First-principles data

compound	space group	case	method	remark	result
diffusion of the interstitial O in bulk CoSi2	-	-	GGA-PBEsol	the same calculation in r2SCAN missed its lab check	E$_{mig}$ 0.89 eV
palladium silicide Pd$_{2}$Si	P$\bar{6}$2m, hexagonal	Os diffusing interstitially	RPBE on r²SCAN geometries	not checked against measurements; the whole cell distorts, so it may depend on the cell's size	migration barrier within the (001) plane 2.14 eV; 3D migration barrier 2.96 eV; formation energy of the highest transition state for Os migration, referenced to bulk Os 3.74 eV; interstitial migration energy E$_{m}$ along a path that never takes a substitutional site 2.80 eV
RuSi	Pm-3m	Co migration by the vacancy mechanism, on Si's site, paired with a vacancy of Si	RPBE on r²SCAN geometries	not checked against measurements; a structure wasn't relaxed in its final electronic state; activation energies built on it missed their lab check	3D migration barrier 2.84 eV; maximum saddle-point energy of the dopant-moving jumps, with the lowest dopant–vacancy pair as zero 2.84 eV
rhombohedral LaAlO3	R-3c	Br migration by the interstitial mechanism, path: the lowest for long-range travel, charge -1	r²SCAN	an unconfirmed saddle; not checked against measurements	E$_{mig}$ 1.49 eV
iridium oxide IrO$_{2}$	P4$_{2}$/mnm, tetragonal	Mo diffusing interstitially	HSE06 on r²SCAN geometries	not checked against measurements; a hybrid on so coarse a k-mesh is unreliable in a metal	activation energy for migration in the [001] direction 0.34 eV
VN	P-6m2	Ca migration by the vacancy mechanism, on V's site, paired with a vacancy of V	r²SCAN	not checked against measurements; a structure wasn't relaxed in its final electronic state; activation energies built on it missed their lab check	migration barrier within the (001) plane 2.53 eV; upper bound on the migration barrier for three-dimensional diffusion 2.89 eV; maximum saddle-point energy of the dopant-moving jumps, with the lowest dopant–vacancy pair as zero 0.68 eV
hafnium carbide HfC	Fm$\bar{3}$m, cubic	Al diffusing interstitially	r²SCAN	not checked against measurements	3D migration barrier 2.25 eV; formation energy of the highest transition state for Al migration, referenced to bulk Al 8.50 eV
α-quartz GeO$_{2}$	-	Co diffusing interstitially, path: the lowest for long-range travel along one line, charge +2	GGA-PBEsol	not checked against measurements	E$_{mig}$ 0.27 eV
diffusion of the interstitial F along the (211) twin boundary in C11b MoSi2	-	-	GGA-PBEsol	not checked against measurements; some host atoms leave their sites in the lowest form	migration barrier E$_{m}$, [1$\bar{2}$0] direction 1.07 eV; migration barrier E$_{m}$, [21$\bar{5}$] direction 1.07 eV; lowest activation energy for migration along the boundary minus that in the bulk 0.84 eV; migration barrier in the easiest direction minus the bulk's, plus the segregation energy -2.13 eV
diffusion of the O interstitial or interstitialcy along the (10-13) twin boundary in WC-type TaN	-	-	GGA-PBEsol	not checked against measurements	migration barrier E$_{m}$, [1$\bar{2}$10] direction 1.91 eV; migration barrier E$_{m}$, [30$\bar{3}$$\bar{2}$] direction 4.57 eV; lowest activation energy for migration along the boundary minus that in the bulk -1.69 eV; migration barrier in the easiest direction minus the bulk's, plus the segregation energy -4.95 eV
zirconium silicide ZrSi$_{2}$	Cmcm, orthorhombic	vacancy-mediated migration of Ti, replacing Zr, paired with a vacancy on the Zr sublattice, axis lengths c < a < b	PBEsol on r²SCAN geometries	not checked against measurements; activation energies built on it missed their lab check	migration barrier within the (010) plane 5.36 eV; upper bound on the migration barrier for three-dimensional diffusion 5.99 eV; maximum saddle-point energy of the dopant-moving jumps, with the lowest dopant–vacancy pair as zero 5.36 eV
Mo3Si	Pm-3n	Ru migration by the interstitial mechanism	optB86b-vdW on r²SCAN geometries	not checked against measurements	3D migration barrier 1.51 eV; formation energy of the highest transition state for Ru migration, referenced to bulk Ru 7.24 eV